Calculations on wurtzite beryllium sulfide in P63mc, No. 186 with LDA yield a mean atomic volume of 14 Å³ per atom.

Calculations on NbMo in Cmmm, No. 65 (+3% biaxial strain in the (100) plane, other dimensions held) with PBEsol yield a mean nearest-neighbour distance of 2.807 Å, a minimum first-shell coordination distance d_min of Nb of 2.807 Å and a longest Nb bond length in the first coordination shell of 2.835 Å.

Calculations on SrTi2SnO6 in P4/mmm, No. 123 with WC yield a calculated bandgap of 1.5 eV.

Calculations on chalcostibite copper antimony disulfide in Pnma, No. 62 with PBE yield a reciprocal of the direction-averaged inverse hole effective mass of 3.685 m0.